Calculated properties

According to r²SCAN, Ptᵢ migration in α-aluminum oxide (path: the lowest for long-range travel, charge +2) (remark: a change of spin could lower the barrier; a rival form or path lies close; the supercell may bias an open shell's anisotropy; not checked against measurements) has a migration barrier at a hydrostatic volume change of -1.5% of 2.819 eV, a migration barrier at a hydrostatic volume change of +1.5% of 2.514 eV, a migration barrier at -2% biaxial strain in the (001) plane of 2.522 eV, a migration barrier at +2% biaxial strain in the (001) plane of 2.711 eV, a migration barrier at -1% strain under uniaxial stress along [100] in the most favourable orientation of 2.616 eV and a migration barrier at +1% strain under uniaxial stress along [100] in the most favourable orientation of 2.662 eV.
At the r²SCAN level, Agᵢ migration in alpha-quartz germania (path: the lowest for long-range travel along one line, charge +1) (remark: not checked against measurements) shows a migration barrier at a hydrostatic volume change of -1.5% of 0.161 eV, a migration barrier at a hydrostatic volume change of +1.5% of 0.133 eV, a migration barrier at -2% biaxial strain in the (001) plane of 0.190 eV, a migration barrier at +2% biaxial strain in the (001) plane of 0.099 eV, a migration barrier at -1% strain under uniaxial stress along [100] in the most favourable orientation of 0.177 eV and a migration barrier at +1% strain under uniaxial stress along [100] in the most favourable orientation of 0.113 eV.